With PBEsol, we obtain for La3Bi6SbAs2 (C2/m) (ε_biax = +0.5% in the (010) plane) a density of states within about 0.4 eV of the Fermi level of 0.553 states/eV per atom, an energy relative to the unstrained cell of 0.517 meV/atom and a mean in-plane stress, positive in tension of 0.581 GPa.